Calculated properties

compound  symmetry  theory  calculated electronic band gap [eV]
HfZrVSe6  P3m1  GGA-PBEsol  0.00